Calculated properties

Within r²SCAN, TlCd$_2$O$_2$(BO$_3$) (space group No. 10) is found to have a density of 7.47 g/cm³, an energy above competing phases of 12 meV/atom and a cohesive energy of 4.26 eV/atom.

Li$_5$Mn$_{11}$O$_{24}$ (space group No. 12) was studied in r2SCAN+U, where its density equals 4.11 g/cm³ and its energy above competing phases equals 34 meV/atom.

K$_6$FeW$_2$O$_{12}$ (space group No. 12) was studied in r2SCANh, where its density equals 3.82 g/cm³ and its energy above competing phases equals 11 meV/atom.

V$_3$O$_5$ (space group No. 13) was studied in r2SCAN+U, where its density equals 4.69 g/cm³ and its energy above competing phases equals -12 meV/atom. When it is measured, the density is 4.76 g/cm³ (Magnéli phase).

Within r²SCAN, LuNiAl$_4$ (space group No. 63) is found to have a density of 5.73 g/cm³, an energy above competing phases of 8 meV/atom, a cohesive energy of 4.44 eV/atom and a states at Fermi level of 0.30 per eV per atom.

Sr16PdSn7O32 (space group P-1) was studied in r2SCANh, where its density equals 5.79 g/cm³.

CuHgBeGaTe4 (space group I-4) was studied in r2SCAN+rVV10, where its density equals 6.49 g/cm³, its energy above competing phases equals 11 meV/atom and its cohesive energy equals 3.03 eV/atom.

Ti$_2$AgC (space group No. 63) was studied in r²SCAN, where its density equals 6.43 g/cm³, its cohesive energy equals 5.50 eV/atom and its states at Fermi level equals 0.597 per eV per atom.

Within r²SCAN, BiCuBr$_4$ (space group No. 2) is found to have a density of 5.27 g/cm³, an energy above competing phases of 26 meV/atom and a cohesive energy of 2.57 eV/atom.

SrIrGa$_4$ (space group No. 51) was studied in r²SCAN, where its density equals 7.93 g/cm³, its energy above competing phases equals 37 meV/atom, its cohesive energy equals 3.91 eV/atom and its states at Fermi level equals 0.26 per eV per atom.

Within r²SCAN, LaAuSb (space group No. 194) is found to have a density of 9.34 g/cm³, an energy above competing phases of 3 meV/atom, a cohesive energy of 4.42 eV/atom and a states at Fermi level of 0.04 per eV per atom.

Tl$_6$W$_2$TeO$_{18}$ (space group No. 4) was studied in r2SCAN+rVV10, where its density equals 9.38 g/cm³, its energy above competing phases equals 38 meV/atom and its cohesive energy equals 4.46 eV/atom.

antiperovskite MnFe$_3$N was studied in r²SCAN, where its density equals 7.02 g/cm³, its energy above competing phases equals 159 meV/atom, its cohesive energy equals 4.48 eV/atom and its states at Fermi level equals 0.60 per eV per atom.

Within r²SCAN, BeGa$_2$SnAs$_4$ (space group No. 82) is found to have a density of 5.22 g/cm³, an energy above competing phases of 2 meV/atom and a cohesive energy of 3.38 eV/atom.

Within r²SCAN, Sc$_2$Hf$_5$NbN$_8$ (space group No. 164) is found to have a density of 10.81 g/cm³, an energy above competing phases of 21 meV/atom, a cohesive energy of 7.22 eV/atom and a states at Fermi level of 0.22 per eV per atom.

Within r2SCAN+U, Co2V2O7 (space group P21/c) is found to have a density of 4.28 g/cm³ and an energy above competing phases of -8 meV/atom.

Hf$_3$N$_4$ (space group No. 62) was studied in r²SCAN, where its density equals 11.50 g/cm³, its energy above competing phases equals 28 meV/atom and its cohesive energy equals 7.35 eV/atom. As measured, Hf3N4 (cubic (c-Hf3N4), I-43d) has a density of 13.06 g/cm³.

Within r²SCAN, RaIrAl4 (space group Pmma) is found to have a density of 6.43 g/cm³, an energy above competing phases of 37 meV/atom, a cohesive energy of 4.36 eV/atom and a states at Fermi level of 0.36 per eV per atom.

Within r²SCAN, Ti$_3$SiO (space group No. 63) is found to have a density of 4.81 g/cm³, an energy above competing phases of -15 meV/atom, a cohesive energy of 5.91 eV/atom and a states at Fermi level of 0.38 per eV per atom.

Zn$_2$GaMo$_3$O$_8$ (space group No. 96) was studied in r2SCAN+U, where its density equals 6.32 g/cm³ and its energy above competing phases equals 6 meV/atom.

InAl$_7$Sb$_8$ (space group No. 31) was studied in r2SCAN+rVV10, where its density equals 4.45 g/cm³, its energy above competing phases equals 4 meV/atom and its cohesive energy equals 3.43 eV/atom.

Within r²SCAN, NaHf$_3$N$_4$ (space group No. 186) is found to have a density of 10.34 g/cm³, an energy above competing phases of 8 meV/atom, a cohesive energy of 6.63 eV/atom and a states at Fermi level of 0.05 per eV per atom.

PrRu2Si2 (space group P4/nmm) was studied in r²SCAN, where its density equals 7.64 g/cm³, its energy above competing phases equals 156 meV/atom and its states at Fermi level equals 0.56 per eV per atom.

Within r²SCAN, Sc$_4$SiTe$_4$ (space group No. 87) is found to have a density of 5.13 g/cm³, a cohesive energy of 4.35 eV/atom and a states at Fermi level of 0.241 per eV per atom.

Within r²SCAN, Mg3Al2O6 (space group R-3m) is found to have a density of 3.40 g/cm³, an energy above competing phases of 91 meV/atom and a cohesive energy of 5.73 eV/atom.

KAlO(TeO3) (space group Cmc21) was studied in r²SCAN, where its density equals 3.77 g/cm³, its energy above competing phases equals 16 meV/atom and its cohesive energy equals 4.70 eV/atom.

CaGaAlSi (space group Cmcm) was studied in r²SCAN, where its density equals 3.41 g/cm³, its energy above competing phases equals 57 meV/atom, its cohesive energy equals 3.69 eV/atom and its states at Fermi level equals 0.30 per eV per atom.

(NF$_4$)(AsF$_6$) (space group No. 85) was studied in rev-vdW-DF2, where its density equals 2.87 g/cm³.

HfTiTe (space group P4/nmm) was studied in optB86b-vdW, where its density equals 8.70 g/cm³, its energy above competing phases equals 46 meV/atom and its states at Fermi level equals 0.65 per eV per atom.

Within r²SCAN, WMoC (space group No. 157) is found to have a density of 12.97 g/cm³, an energy above competing phases of 66 meV/atom, a cohesive energy of 7.13 eV/atom and a states at Fermi level of 0.58 per eV per atom.

Within r²SCAN, CdBe$_4$Te$_5$ (space group No. 82) is found to have a density of 5.27 g/cm³, an energy above competing phases of 26 meV/atom and a cohesive energy of 3.22 eV/atom.

Within r2SCAN+rVV10, TlW2O6F (space group C2) is found to have a density of 7.64 g/cm³, an energy above competing phases of 3 meV/atom and a cohesive energy of 5.97 eV/atom.